{"compound": "Co5NiPt3", "space_group": "P31m", "method": "HSE06", "density of electronic states g(E) within roughly 0.4 eV on either side of the Fermi level [states/eV per atom]": 0.337, "spin polarization near the Fermi level [%]": -16.30, "maximum site-projected spin moment [Bohr magnetons]": 2.291}
{"compound": "Hf8In", "space_group": "I4/mmm", "method": "rev-vdW-DF2", "density of electronic states g(E) within roughly 0.4 eV on either side of the Fermi level [states/eV per atom]": 0.969}
{"compound": "TaZrSi", "space_group": "P4/nmm", "method": "r²SCAN", "density of electronic states g(E) within roughly 0.4 eV on either side of the Fermi level [states/eV per atom]": 0.435, "maximum phonon frequency at Γ (simulation cell) [cm-1]": 355.3}
{"compound": "PbRu2Cr", "space_group": "R-3m", "method": "LDA", "density of electronic states g(E) within roughly 0.4 eV on either side of the Fermi level [states/eV per atom]": 0.689, "maximum site-projected spin moment [Bohr magnetons]": 2.250}
{"compound": "YC2", "space_group": "Fmmm", "method": "optPBE-vdW", "density of electronic states g(E) within roughly 0.4 eV on either side of the Fermi level [states/eV per atom]": 0.273}
{"compound": "MnFePtNi3", "space_group": "P4mm", "method": "PBEsol", "density of electronic states g(E) within roughly 0.4 eV on either side of the Fermi level [states/eV per atom]": 1.262, "spin polarization near the Fermi level [%]": -19.29, "maximum site-projected spin moment [Bohr magnetons]": 3.228}
{"compound": "Hg3LiPd2Y6", "space_group": "I4mm", "method": "BLYP", "density of electronic states g(E) within roughly 0.4 eV on either side of the Fermi level [states/eV per atom]": 0.794}
{"compound": "RbSi2N2I3", "space_group": "Pmmn", "system": "lattice parameters set to RbC2N2I3 values", "method": "r²SCAN", "density of electronic states g(E) within roughly 0.4 eV on either side of the Fermi level [states/eV per atom]": 0.460}
{"compound": "TaSeS", "space_group": "P2/m", "method": "SCAN+rVV10", "density of electronic states g(E) within roughly 0.4 eV on either side of the Fermi level [states/eV per atom]": 0.442}
{"compound": "rhodium dioxide", "space_group": "R-3m", "method": "vdW-DF2", "density of electronic states g(E) within roughly 0.4 eV on either side of the Fermi level [states/eV per atom]": 0.912}
{"compound": "ordered Mn2FeSi1.5Ge1.5", "space_group": "Imm2", "method": "r²SCAN", "density of electronic states g(E) within roughly 0.4 eV on either side of the Fermi level [states/eV per atom]": 0.360, "spin polarization near the Fermi level [%]": -25.44, "maximum phonon frequency at Γ (simulation cell) [cm-1]": 392.0, "maximum site-projected spin moment [Bohr magnetons]": 2.363, "ΔE_mix vs. Cmmm Mn2FeGe3 and Cmmm Mn2FeSi3 [meV atom⁻¹]": 27.73}
{"compound": "CuY2Mg", "space_group": "Cmmm", "method": "r²SCAN", "density of electronic states g(E) within roughly 0.4 eV on either side of the Fermi level [states/eV per atom]": 0.779}
{"compound": "V2ZrN3", "space_group": "P4/nmm", "system": "lattice parameters set to ZrTi2N3 values", "method": "r²SCAN+SOC", "density of electronic states g(E) within roughly 0.4 eV on either side of the Fermi level [states/eV per atom]": 0.737}
{"compound": "Eu2Mg2SiGe", "space_group": "Pmc21", "method": "LDA+U", "density of electronic states g(E) within roughly 0.4 eV on either side of the Fermi level [states/eV per atom]": 0.247, "spin polarization near the Fermi level [%]": 38.18, "maximum site-projected spin moment [Bohr magnetons]": 6.745}
{"compound": "ordered Ti2Sn0.5Ge0.5AsTe2", "space_group": "I-42m", "system": "P = 6 GPa", "method": "r²SCAN+rVV10", "density of electronic states g(E) within roughly 0.4 eV on either side of the Fermi level [states/eV per atom]": 0.456}
{"compound": "MnNiTe4", "space_group": "P2/m", "method": "HSE06", "density of electronic states g(E) within roughly 0.4 eV on either side of the Fermi level [states/eV per atom]": 0.347, "spin polarization near the Fermi level [%]": 51.73, "maximum site-projected spin moment [Bohr magnetons]": 4.043}